First-principles data

SrAgZn₂Al intermetallic (Imm2) was studied in r2SCAN, where its formation enthalpy equals -0.2 eV per atom.
Within r2SCAN+U, CdInPuBr6 (P-31c) is found to have a net magnetization of 0.18 T.